r2SCAN run on MoB₃As₅ in P3m1, temperature: 300 finished: largest eigenvalue of κ_lat (r2SCAN, phonon BTE, T = 300 K) = 115.54 W/(m·K), mean κ_lat at room temperature with no phonon–isotope scattering (r2SCAN phonon BTE) = 96.64 W/(m·K), four-phonon scattering fraction for heat-carrying modes at room temperature from the Boltzmann transport equation with r2SCAN = 6.0 %, κ-weighted median phonon MFP (r2SCAN, BTE, 300 K) = 190.3 nm, r2SCAN phonon thermal conductivity in the a direction at room temperature from Boltzmann transport theory = 115.54 W/(m·K), lattice thermal cond. κ_latt ∥ b (T = 300 K, r2SCAN, Boltzmann eq.) = 115.54 W/(m·K)
r2SCAN run on In₂SiTe in I4̄2d, temperature: 300 finished: largest eigenvalue of κ_lat (r2SCAN, phonon BTE, T = 300 K) = 6.59 W/(m·K), mean κ_lat at room temperature with no phonon–isotope scattering (r2SCAN phonon BTE) = 6.36 W/(m·K), four-phonon scattering fraction for heat-carrying modes at room temperature from the Boltzmann transport equation with r2SCAN = 17.0 %, κ-weighted median phonon MFP (r2SCAN, BTE, 300 K) = 115.7 nm, r2SCAN phonon thermal conductivity in the a direction at room temperature from Boltzmann transport theory = 6.59 W/(m·K), lattice thermal cond. κ_latt ∥ b (T = 300 K, r2SCAN, Boltzmann eq.) = 6.59 W/(m·K)
r2SCAN run on CsSnBi in C222₁, temperature: 300 finished: largest eigenvalue of κ_lat (r2SCAN, phonon BTE, T = 300 K) = 0.26 W/(m·K), mean κ_lat at room temperature with no phonon–isotope scattering (r2SCAN phonon BTE) = 0.26 W/(m·K), four-phonon scattering fraction for heat-carrying modes at room temperature from the Boltzmann transport equation with r2SCAN = 11.1 %, κ-weighted median phonon MFP (r2SCAN, BTE, 300 K) = 14.1 nm, r2SCAN phonon thermal conductivity in the a direction at room temperature from Boltzmann transport theory = 0.26 W/(m·K), lattice thermal cond. κ_latt ∥ b (T = 300 K, r2SCAN, Boltzmann eq.) = 0.26 W/(m·K)
r2SCAN run on AcHO in Pnma finished: largest eigenvalue of κ_lat (r2SCAN, phonon BTE, T = 300 K) = 9.95 W/(m·K)
r2SCAN run on Ag₂InGaTe₂Se₂ in Pc finished: largest eigenvalue of κ_lat (r2SCAN, phonon BTE, T = 300 K) = 1.04 W/(m·K)
r2SCAN run on BaGa₄Te₇ in Pmn2₁, temperature: 300 finished: largest eigenvalue of κ_lat (r2SCAN, phonon BTE, T = 300 K) = 0.70 W/(m·K), mean κ_lat at room temperature with no phonon–isotope scattering (r2SCAN phonon BTE) = 0.58 W/(m·K), four-phonon scattering fraction for heat-carrying modes at room temperature from the Boltzmann transport equation with r2SCAN = 18.9 %, κ-weighted median phonon MFP (r2SCAN, BTE, 300 K) = 15.7 nm, r2SCAN phonon thermal conductivity in the a direction at room temperature from Boltzmann transport theory = 0.38 W/(m·K), lattice thermal cond. κ_latt ∥ b (T = 300 K, r2SCAN, Boltzmann eq.) = 0.70 W/(m·K)
r²SCAN+rVV10 run on LaY₃Rh₃PtSbTe₃ in Amm2, temperature: 300 finished: largest eigenvalue of κ_lat (r2SCAN, phonon BTE, T = 300 K) = 2.21 W/(m·K), mean κ_lat at room temperature with no phonon–isotope scattering (r2SCAN phonon BTE) = 1.81 W/(m·K), four-phonon scattering fraction for heat-carrying modes at room temperature from the Boltzmann transport equation with r2SCAN = 12.9 %, κ-weighted median phonon MFP (r2SCAN, BTE, 300 K) = 22.5 nm, r2SCAN phonon thermal conductivity in the a direction at room temperature from Boltzmann transport theory = 2.21 W/(m·K), lattice thermal cond. κ_latt ∥ b (T = 300 K, r2SCAN, Boltzmann eq.) = 1.54 W/(m·K)
r2SCAN run on ZnGa₂GeN₄ in I4̄2m, temperature: 300, grain: 20 finished: largest eigenvalue of κ_lat (r2SCAN, phonon BTE, T = 300 K) = 91.90 W/(m·K), mean κ_lat at room temperature with no phonon–isotope scattering (r2SCAN phonon BTE) = 98.09 W/(m·K), four-phonon scattering fraction for heat-carrying modes at room temperature from the Boltzmann transport equation with r2SCAN = 3.4 %, κ-weighted median phonon MFP (r2SCAN, BTE, 300 K) = 352.8 nm, r2SCAN phonon thermal conductivity in the a direction at room temperature from Boltzmann transport theory = 86.96 W/(m·K), lattice thermal cond. κ_latt ∥ b (T = 300 K, r2SCAN, Boltzmann eq.) = 86.96 W/(m·K)
r2SCAN run on Li3Be3As2P in P4/nmm, temperature: 300 finished: largest eigenvalue of κ_lat (r2SCAN, phonon BTE, T = 300 K) = 8.71 W/(m·K), mean κ_lat at room temperature with no phonon–isotope scattering (r2SCAN phonon BTE) = 6.56 W/(m·K), four-phonon scattering fraction for heat-carrying modes at room temperature from the Boltzmann transport equation with r2SCAN = 9.0 %, κ-weighted median phonon MFP (r2SCAN, BTE, 300 K) = 14.6 nm, r2SCAN phonon thermal conductivity in the a direction at room temperature from Boltzmann transport theory = 8.71 W/(m·K), lattice thermal cond. κ_latt ∥ b (T = 300 K, r2SCAN, Boltzmann eq.) = 8.71 W/(m·K)
r2SCAN run on Li₂MgSi in F4̄3m, temperature: 300 finished: largest eigenvalue of κ_lat (r2SCAN, phonon BTE, T = 300 K) = 3.34 W/(m·K), mean κ_lat at room temperature with no phonon–isotope scattering (r2SCAN phonon BTE) = 3.37 W/(m·K), four-phonon scattering fraction for heat-carrying modes at room temperature from the Boltzmann transport equation with r2SCAN = 15.0 %, κ-weighted median phonon MFP (r2SCAN, BTE, 300 K) = 7.9 nm, r2SCAN phonon thermal conductivity in the a direction at room temperature from Boltzmann transport theory = 3.34 W/(m·K), lattice thermal cond. κ_latt ∥ b (T = 300 K, r2SCAN, Boltzmann eq.) = 3.34 W/(m·K)
r²SCAN+rVV10 run on Mg3Cd5Sb8 in P1, temperature: 300 finished: largest eigenvalue of κ_lat (r2SCAN, phonon BTE, T = 300 K) = 1.52 W/(m·K), mean κ_lat at room temperature with no phonon–isotope scattering (r2SCAN phonon BTE) = 1.37 W/(m·K), four-phonon scattering fraction for heat-carrying modes at room temperature from the Boltzmann transport equation with r2SCAN = 11.0 %, κ-weighted median phonon MFP (r2SCAN, BTE, 300 K) = 99.7 nm, r2SCAN phonon thermal conductivity in the a direction at room temperature from Boltzmann transport theory = 1.36 W/(m·K), lattice thermal cond. κ_latt ∥ b (T = 300 K, r2SCAN, Boltzmann eq.) = 1.23 W/(m·K)
r2SCAN run on scandium(III) sulfide (Sc₂S₃) in C2/m, temperature: 300 finished: largest eigenvalue of κ_lat (r2SCAN, phonon BTE, T = 300 K) = 8.16 W/(m·K), mean κ_lat at room temperature with no phonon–isotope scattering (r2SCAN phonon BTE) = 5.13 W/(m·K), four-phonon scattering fraction for heat-carrying modes at room temperature from the Boltzmann transport equation with r2SCAN = 5.9 %, κ-weighted median phonon MFP (r2SCAN, BTE, 300 K) = 35.8 nm, r2SCAN phonon thermal conductivity in the a direction at room temperature from Boltzmann transport theory = 3.62 W/(m·K), lattice thermal cond. κ_latt ∥ b (T = 300 K, r2SCAN, Boltzmann eq.) = 8.16 W/(m·K)
r2SCAN run on MgBe₂O₃ in Pbcn finished: largest eigenvalue of κ_lat (r2SCAN, phonon BTE, T = 300 K) = 17.67 W/(m·K)
r2SCAN run on Ba₃BiN in P6₃/mmc, temperature: 300 finished: largest eigenvalue of κ_lat (r2SCAN, phonon BTE, T = 300 K) = 2.31 W/(m·K), mean κ_lat at room temperature with no phonon–isotope scattering (r2SCAN phonon BTE) = 1.24 W/(m·K), four-phonon scattering fraction for heat-carrying modes at room temperature from the Boltzmann transport equation with r2SCAN = 16.0 %, κ-weighted median phonon MFP (r2SCAN, BTE, 300 K) = 6.7 nm, r2SCAN phonon thermal conductivity in the a direction at room temperature from Boltzmann transport theory = 0.71 W/(m·K), lattice thermal cond. κ_latt ∥ b (T = 300 K, r2SCAN, Boltzmann eq.) = 0.71 W/(m·K)
r2SCAN run on BaCu2O4 in Fmmm, temperature: 300 finished: largest eigenvalue of κ_lat (r2SCAN, phonon BTE, T = 300 K) = 31.97 W/(m·K), mean κ_lat at room temperature with no phonon–isotope scattering (r2SCAN phonon BTE) = 14.29 W/(m·K), four-phonon scattering fraction for heat-carrying modes at room temperature from the Boltzmann transport equation with r2SCAN = 10.3 %, κ-weighted median phonon MFP (r2SCAN, BTE, 300 K) = 18.2 nm, r2SCAN phonon thermal conductivity in the a direction at room temperature from Boltzmann transport theory = 31.97 W/(m·K), lattice thermal cond. κ_latt ∥ b (T = 300 K, r2SCAN, Boltzmann eq.) = 4.05 W/(m·K)
r2SCAN run on scandium aluminate (ScAlO₃) in Pnma, temperature: 300, grain: 20 finished: largest eigenvalue of κ_lat (r2SCAN, phonon BTE, T = 300 K) = 34.80 W/(m·K), mean κ_lat at room temperature with no phonon–isotope scattering (r2SCAN phonon BTE) = 22.84 W/(m·K), four-phonon scattering fraction for heat-carrying modes at room temperature from the Boltzmann transport equation with r2SCAN = 3.0 %, κ-weighted median phonon MFP (r2SCAN, BTE, 300 K) = 64.4 nm, r2SCAN phonon thermal conductivity in the a direction at room temperature from Boltzmann transport theory = 20.82 W/(m·K), lattice thermal cond. κ_latt ∥ b (T = 300 K, r2SCAN, Boltzmann eq.) = 34.80 W/(m·K)
r2SCAN run on CuAu-ordered copper aluminum diselenide, temperature: 300 finished: largest eigenvalue of κ_lat (r2SCAN, phonon BTE, T = 300 K) = 8.79 W/(m·K), mean κ_lat at room temperature with no phonon–isotope scattering (r2SCAN phonon BTE) = 8.23 W/(m·K), four-phonon contribution to the total scattering rate of heat-carrying phonons at room temperature (r2SCAN) = 17 %, κ-weighted median phonon MFP (r2SCAN, BTE, 300 K) = 97.6 nm, r2SCAN phonon thermal conductivity in the a direction at room temperature from Boltzmann transport theory = 8.79 W/(m·K), lattice thermal cond. κ_latt ∥ b (T = 300 K, r2SCAN, Boltzmann eq.) = 8.79 W/(m·K)
r²SCAN+rVV10 run on ordered MgSe₀.₅S₀.₅ in P4̄m2, temperature: 300 finished: largest eigenvalue of κ_lat (r2SCAN, phonon BTE, T = 300 K) = 21.42 W/(m·K), mean κ_lat at room temperature with no phonon–isotope scattering (r2SCAN phonon BTE) = 21.35 W/(m·K), four-phonon scattering fraction for heat-carrying modes at room temperature from the Boltzmann transport equation with r2SCAN = 11.4 %, κ-weighted median phonon MFP (r2SCAN, BTE, 300 K) = 99.8 nm, r2SCAN phonon thermal conductivity in the a direction at room temperature from Boltzmann transport theory = 21.42 W/(m·K), lattice thermal cond. κ_latt ∥ b (T = 300 K, r2SCAN, Boltzmann eq.) = 21.42 W/(m·K)
r2SCAN run on delafossite CuInO2 in R-3m finished: largest eigenvalue of κ_lat (r2SCAN, phonon BTE, T = 300 K) = 37.50 W/(m·K), r2SCAN isotope effect P = (κ_pure − κ_nat)/κ_nat on the lattice thermal conductivity at room temperature = 2.5 %
r2SCAN run on aluminum orthoborate (AlBO₃) in Cmcm, temperature: 300 finished: largest eigenvalue of κ_lat (r2SCAN, phonon BTE, T = 300 K) = 50.08 W/(m·K), mean κ_lat at room temperature with no phonon–isotope scattering (r2SCAN phonon BTE) = 35.96 W/(m·K), four-phonon scattering fraction for heat-carrying modes at room temperature from the Boltzmann transport equation with r2SCAN = 5.1 %, κ-weighted median phonon MFP (r2SCAN, BTE, 300 K) = 39.5 nm, r2SCAN phonon thermal conductivity in the a direction at room temperature from Boltzmann transport theory = 50.08 W/(m·K), lattice thermal cond. κ_latt ∥ b (T = 300 K, r2SCAN, Boltzmann eq.) = 30.05 W/(m·K)
r²SCAN+rVV10 run on WMoSe₂S₂ in Pmc2₁, temperature: 300 finished: largest eigenvalue of κ_lat (r2SCAN, phonon BTE, T = 300 K) = 72.28 W/(m·K), mean κ_lat at room temperature with no phonon–isotope scattering (r2SCAN phonon BTE) = 46.37 W/(m·K), four-phonon scattering fraction for heat-carrying modes at room temperature from the Boltzmann transport equation with r2SCAN = 2.0 %, κ-weighted median phonon MFP (r2SCAN, BTE, 300 K) = 192.9 nm, r2SCAN phonon thermal conductivity in the a direction at room temperature from Boltzmann transport theory = 72.28 W/(m·K), lattice thermal cond. κ_latt ∥ b (T = 300 K, r2SCAN, Boltzmann eq.) = 53.27 W/(m·K)
r2SCAN run on beryllium aluminate (BeAl₂O₄) in R3̄, temperature: 300 finished: largest eigenvalue of κ_lat (r2SCAN, phonon BTE, T = 300 K) = 49.80 W/(m·K), mean κ_lat at room temperature with no phonon–isotope scattering (r2SCAN phonon BTE) = 36.82 W/(m·K), four-phonon scattering fraction for heat-carrying modes at room temperature from the Boltzmann transport equation with r2SCAN = 3.6 %, κ-weighted median phonon MFP (r2SCAN, BTE, 300 K) = 137.1 nm, r2SCAN phonon thermal conductivity in the a direction at room temperature from Boltzmann transport theory = 30.20 W/(m·K), lattice thermal cond. κ_latt ∥ b (T = 300 K, r2SCAN, Boltzmann eq.) = 30.20 W/(m·K) [experimental value: BeAl2O4 (Pnma): thermal conductivity 23 W/(m K) (single crystal, undoped)]
r²SCAN+rVV10 run on HgZnSe2 in I-42d, temperature: 300 finished: largest eigenvalue of κ_lat (r2SCAN, phonon BTE, T = 300 K) = 0.93 W/(m·K), mean κ_lat at room temperature with no phonon–isotope scattering (r2SCAN phonon BTE) = 0.88 W/(m·K), four-phonon scattering fraction for heat-carrying modes at room temperature from the Boltzmann transport equation with r2SCAN = 35.1 %, κ-weighted median phonon MFP (r2SCAN, BTE, 300 K) = 11.8 nm, r2SCAN phonon thermal conductivity in the a direction at room temperature from Boltzmann transport theory = 0.84 W/(m·K), lattice thermal cond. κ_latt ∥ b (T = 300 K, r2SCAN, Boltzmann eq.) = 0.84 W/(m·K)
r²SCAN+rVV10 run on MoSCl in F-43m, temperature: 300 finished: largest eigenvalue of κ_lat (r2SCAN, phonon BTE, T = 300 K) = 7.80 W/(m·K), mean κ_lat at room temperature with no phonon–isotope scattering (r2SCAN phonon BTE) = 8.09 W/(m·K), four-phonon scattering fraction for heat-carrying modes at room temperature from the Boltzmann transport equation with r2SCAN = 2.0 %, κ-weighted median phonon MFP (r2SCAN, BTE, 300 K) = 73.6 nm, r2SCAN phonon thermal conductivity in the a direction at room temperature from Boltzmann transport theory = 7.80 W/(m·K), lattice thermal cond. κ_latt ∥ b (T = 300 K, r2SCAN, Boltzmann eq.) = 7.80 W/(m·K)
r2SCAN run on high-temperature barium germanate, temperature: 300 finished: largest eigenvalue of κ_lat (r2SCAN, phonon BTE, T = 300 K) = 2.03 W/(m·K), mean κ_lat at room temperature with no phonon–isotope scattering (r2SCAN phonon BTE) = 1.50 W/(m·K), four-phonon scattering fraction for heat-carrying modes at room temperature from the Boltzmann transport equation with r2SCAN = 14.6 %, κ-weighted median phonon MFP (r2SCAN, BTE, 300 K) = 16.0 nm, r2SCAN phonon thermal conductivity in the a direction at room temperature from Boltzmann transport theory = 2.03 W/(m·K), lattice thermal cond. κ_latt ∥ b (T = 300 K, r2SCAN, Boltzmann eq.) = 1.37 W/(m·K)
r2SCAN run on delafossite AuAlO₂ in R3̄m, temperature: 300 finished: largest eigenvalue of κ_lat (r2SCAN, phonon BTE, T = 300 K) = 39.98 W/(m·K), mean κ_lat at room temperature with no phonon–isotope scattering (r2SCAN phonon BTE) = 38.29 W/(m·K), four-phonon scattering fraction for heat-carrying modes at room temperature from the Boltzmann transport equation with r2SCAN = 12.2 %, κ-weighted median phonon MFP (r2SCAN, BTE, 300 K) = 47.4 nm, r2SCAN phonon thermal conductivity in the a direction at room temperature from Boltzmann transport theory = 39.98 W/(m·K), lattice thermal cond. κ_latt ∥ b (T = 300 K, r2SCAN, Boltzmann eq.) = 39.98 W/(m·K)
r2SCAN run on ordered PtSe₀.₅S₀.₅ in P4̄m2 finished: largest eigenvalue of κ_lat (r2SCAN, phonon BTE, T = 300 K) = 51.63 W/(m·K), r2SCAN isotope effect P = (κ_pure − κ_nat)/κ_nat on the lattice thermal conductivity at room temperature = 2.0 %
r2SCAN run on MnGe2O6 in P42/mnm, temperature: 300, grain: 20 (remark: without scattering by spins) finished: largest eigenvalue of κ_lat (r2SCAN, phonon BTE, T = 300 K) = 44.08 W/(m·K), mean κ_lat at room temperature with no phonon–isotope scattering (r2SCAN phonon BTE) = 37.26 W/(m·K), r2SCAN phonon thermal conductivity in the a direction at room temperature from Boltzmann transport theory = 31.45 W/(m·K), lattice thermal cond. κ_latt ∥ b (T = 300 K, r2SCAN, Boltzmann eq.) = 31.45 W/(m·K), c-axis lattice thermal conductivity at room temperature from the Boltzmann transport equation with r2SCAN = 44.08 W/(m·K)
r2SCAN run on Be7SiN6 in Pmm2, temperature: 300 finished: largest eigenvalue of κ_lat (r2SCAN, phonon BTE, T = 300 K) = 56.82 W/(m·K), mean κ_lat at room temperature with no phonon–isotope scattering (r2SCAN phonon BTE) = 41.26 W/(m·K), four-phonon scattering fraction for heat-carrying modes at room temperature from the Boltzmann transport equation with r2SCAN = 4.0 %, κ-weighted median phonon MFP (r2SCAN, BTE, 300 K) = 47.7 nm, r2SCAN phonon thermal conductivity in the a direction at room temperature from Boltzmann transport theory = 56.82 W/(m·K), lattice thermal cond. κ_latt ∥ b (T = 300 K, r2SCAN, Boltzmann eq.) = 30.39 W/(m·K)
r2SCAN run on CsGe in P-43n, temperature: 300 finished: largest eigenvalue of κ_lat (r2SCAN, phonon BTE, T = 300 K) = 0.32 W/(m·K), mean κ_lat at room temperature with no phonon–isotope scattering (r2SCAN phonon BTE) = 0.32 W/(m·K), four-phonon scattering fraction for heat-carrying modes at room temperature from the Boltzmann transport equation with r2SCAN = 7.8 %, κ-weighted median phonon MFP (r2SCAN, BTE, 300 K) = 23.2 nm, r2SCAN phonon thermal conductivity in the a direction at room temperature from Boltzmann transport theory = 0.32 W/(m·K), lattice thermal cond. κ_latt ∥ b (T = 300 K, r2SCAN, Boltzmann eq.) = 0.32 W/(m·K)
r2SCAN run on ordered Sn₀.₈₇₅Ge₀.₁₂₅O₂ in Immm finished: largest eigenvalue of κ_lat (r2SCAN, phonon BTE, T = 300 K) = 28.99 W/(m·K)
r²SCAN+D4 run on zirconium dichloride (ZrCl₂) in P6₃/mmc, temperature: 300 finished: largest eigenvalue of κ_lat (r2SCAN, phonon BTE, T = 300 K) = 37.44 W/(m·K), mean κ_lat at room temperature with no phonon–isotope scattering (r2SCAN phonon BTE) = 27.73 W/(m·K), four-phonon scattering fraction for heat-carrying modes at room temperature from the Boltzmann transport equation with r2SCAN = 4.5 %, κ-weighted median phonon MFP (r2SCAN, BTE, 300 K) = 70.8 nm, r2SCAN phonon thermal conductivity in the a direction at room temperature from Boltzmann transport theory = 37.44 W/(m·K), lattice thermal cond. κ_latt ∥ b (T = 300 K, r2SCAN, Boltzmann eq.) = 37.44 W/(m·K)